Calculations on SiMe3(NMe2) adsorbed on hydroxylated monoclinic HfO2(-111), with 2.3 terminal OH and 2.3 bridging OH per nm² (molecular adsorbate, areal density 0.76 nm⁻²) with r2SCAN+rVV10 yield a shortest bond from adsorbate N to surface Hf of 2.52 Å, a largest change in Si-N bond length on adsorption of 0.100 Å and a largest change in C-N bond length on adsorption of 0.044 Å.